First-principles data

r2SCAN with a full core hole gives the mean spectrum of 8 random O atoms in amorphous InGaZnO4 (defect-free, quenched sample 4, 1 eV broadening, energy scale calibrated to ZnO's measured peak) (remark: not checked against measurements; a learned potential made the glass) a height of the only peak in the O K-edge absorption cross-section of 0.95 Mb.
LAK with a full core hole on r2SCAN geometries predicts that an O atom (neighbours Zn at 1.97 Å (which has 4 O), Zn at 2.00 Å (4 O), Zn at 2.07 Å (4 O), In at 2.09 Å (5 O)) in a-InGaZnO (In:Ga:Zn = 1:3:2) (pristine, quenched model 4, 1 eV broadening, energies calibrated against the measured ZnO peak) (remark: not checked against measurements; a learned potential made the glass) has a X-ray absorption cross-section σ at O K-edge peak 1 of 3 of 0.91 Mb, an O K-edge XANES peak height (absolute cross section, 2nd of 3 peaks) of 0.98 Mb and a σ_peak (O K-edge XAS, peak 3 of 3) of 0.41 Mb.
LAK with a full core hole on r2SCAN geometries predicts that an O atom (neighbours Zn at 1.85 Å (which has 4 O), Zn at 1.90 Å (4 O), In at 2.11 Å (5 O)) in amorphous In-Ga-Zn oxide (In:Ga:Zn = 2:1:2) (defect-free, quenched sample 4, 1 eV broadening, energy scale calibrated to ZnO's measured peak) (remark: not checked against measurements; a learned potential made the glass) has a X-ray absorption cross-section σ at O K-edge peak 1 of 3 of 1.05 Mb, an O K-edge XANES peak height (absolute cross section, 2nd of 3 peaks) of 0.45 Mb and a σ_peak (O K-edge XAS, peak 3 of 3) of 0.39 Mb.
r2SCAN with a full core hole gives an O atom (neighbours In at 2.02 Å (which has 5 O), In at 2.06 Å (6 O), In at 2.20 Å (6 O)) in a-InGaZnO (In:Ga:Zn = 4:1:1) (pristine, quenched model 1, 1 eV broadening, energies calibrated against the measured ZnO peak) (remark: not checked against measurements; a learned potential made the glass) a X-ray absorption cross-section σ at O K-edge peak 1 of 2 of 0.81 Mb and an O K-edge XANES peak height (absolute cross section, 2nd of 2 peaks) of 0.77 Mb.
r2SCAN with a full core hole predicts that an O atom (neighbours Zn at 2.02 Å (which has 4 O), Zn at 2.03 Å (4 O), Zn at 2.08 Å (4 O), In at 2.17 Å (6 O)) in a-In-Zn-O (cation ratio In:Zn = 1:3) (pristine, quenched model 4, 1 eV broadening, energies calibrated against the measured ZnO peak) (remark: not checked against measurements; a learned potential made the glass) has a X-ray absorption cross-section σ at O K-edge peak 1 of 3 of 1.38 Mb, an O K-edge XANES peak height (absolute cross section, 2nd of 3 peaks) of 0.65 Mb and a σ_peak (O K-edge XAS, peak 3 of 3) of 0.42 Mb.
r2SCAN with a full core hole predicts that an O atom (neighbours Ga at 1.84 Å (which has 4 O), Ga at 1.87 Å (5 O), In at 2.22 Å (6 O)) in a-In-Ga-O (cation ratio In:Ga = 3:1) (pristine, quenched model 4, 1 eV broadening, energies calibrated against the measured ZnO peak) (remark: not checked against measurements; a learned potential made the glass) has a X-ray absorption cross-section σ at O K-edge peak 1 of 3 of 0.97 Mb, an O K-edge XANES peak height (absolute cross section, 2nd of 3 peaks) of 0.94 Mb and a σ_peak (O K-edge XAS, peak 3 of 3) of 0.80 Mb.